Crystal & Space group & Method & Result \\
\hline
tantalum telluride TaTe$_{2}$ & R$\bar{3}$m, #166 & r2SCAN+rVV10 & density of states at the Fermi level 0.63 per eV per atom \\
magnesium indium molybdenum oxide MgInMoO$_{4}$ & Imma, #74 & r2SCAN+U shifted to the HSE06 gap & index of refraction for a-polarized light (589 nm) 2.07; real part of the refractive index for E ∥ b at 589 nm 2.13; n (E ∥ c, λ = 589 nm) 2.06 \\
copper arsenide CuAs$_{2}$ & P2$_{1}$/c, #14 & r2SCAN + spin-orbit coupling & SOC-induced valence-band spin splitting 0.00 meV; k-linear spin-splitting coefficient of the valence band 0.00 eV Å; CB spin splitting 0.00 meV; conduction-band spin-splitting constant α 0.00 eV Å \\
Ag$_{2}$HgGeSe$_{2}$S$_{2}$ & C2, #5 & r2SCAN+rVV10 & elastic tensor component C$_{46}$ 0.1 GPa \\
MgPt9Ga2 & P4/mmm & r²SCAN & Pt-5d N(E$_{F}$) per eV per Pt atom 0.81; Ga-4s N(E$_{F}$) per eV per Ga atom 0.11; Ga-4p N(E$_{F}$) per eV per Ga atom 0.11 \\
Ca2PdCuSb2 & P-6m2 & r²SCAN & optical reflectivity R at 450 nm 41 %; optical reflectivity R at 550 nm 40 %; optical reflectivity R at 633 nm 41 %; optical reflectivity R at 650 nm 41 % \\
Zr$_{3}$NiRhCuAl$_{3}$ & P$\bar{6}$, #174 & r²SCAN & mean Bader atomic volume of zirconium 14.4 Å³; mean Bader atomic volume of nickel 24.5 Å³; mean Bader atomic volume of rhodium 26.1 Å³; mean Bader atomic volume of copper 20.9 Å³; mean Bader atomic volume of aluminum 11.3 Å³ \\
SrSi(PO$_{4}$)$_{2}$ & C2/m, #12 & r²SCAN & m$_{h}$* along b 1.1 m₀; m$_{h}$* at 16° from [10$\bar{1}$] 1.7 m₀ \\
BiCuSCl$_{2}$ & Cmcm, #63 & r²SCAN & energy separation ΔE to the next valence band 0.24 eV \\
intermetallic Ba$_{2}$AgIn$_{3}$Sn$_{4}$ & P$\bar{4}$m2, #115 & r²SCAN & volume 30.4 Å3/atom \\
Na2CaS3 & P-1 & r²SCAN & mean Bader atomic volume of sodium 10.2 Å³; mean Bader atomic volume of calcium 13.8 Å³; mean Bader atomic volume of sulfur 35.7 Å³ \\
intermetallic YMgRh$_{2}$ & P4/mmm, #123 & r²SCAN & mean net atomic charge of Y from Bader analysis 1.57 e; mean net atomic charge of Mg from Bader analysis 1.57 e; mean net atomic charge of Rh from Bader analysis -1.57 e \\
lanthanum iron platinum oxide La$_{2}$FePtO$_{6}$ & P$\bar{1}$, #2 & r2SCAN+U shifted to the HSE06 gap & computed blueshift of the absorption onset from the bandgap 0.09 eV; direct absorption edge (α = 10 μm⁻¹) 2.56 eV; direct optical absorption coefficient α at λ = 589 nm 0.00 per μm; ideal solar cell efficiency η (thickness L = 0.5 μm, direct absorption) 17.2 % \\
intermetallic Ti$_{6}$CuGa & P4/mmm, #123 & r²SCAN & slope of ln(magnetic moment) vs. ln(volume) 4.29; bulk modulus B 114 GPa \\
europium manganese hydride EuMnH$_{5}$ & Pnma, #62 & r²SCAN & mean net atomic charge of Eu from Bader analysis 1.55 e; mean net atomic charge of Mn from Bader analysis 0.90 e; mean net atomic charge of H from Bader analysis -0.49 e \\
intermetallic RhPt$_{3}$ & Pmmm, #47 & r²SCAN & volume 15.0 Å3/atom \\